- A-type La2O3, O_i, charge +1, spin 1/2, about Ci symmetry, nucleus: La with 7 O at 2.28 to 2.73 Å, 2.55 Å from the atom with the most spin, mean of 2 alike: PBEsol on HSE06 geometries (remark: this charge is never the stable one; the isotropic part lacks core polarization) isotropic ¹³⁹La hyperfine coupling a 3.17 MHz, axial ¹³⁹La hyperfine coupling b (A∥ = a + 2b) 23.6 MHz
- monoclinic HfO2 (P2_1/c, #14), La_Hf, charge +1, spin 1, about C1 symmetry, nucleus: La with 7 O at 2.31 to 2.42 Å, part of the defect, 2.34 Å from the atom with the most spin: hybrid DFT (HSE06) (remark: a lower, rearranged state exists; the isotropic part lacks core polarization) isotropic ¹³⁹La hyperfine coupling a 93.9 MHz, axial ¹³⁹La hyperfine coupling b (A∥ = a + 2b) -17.2 MHz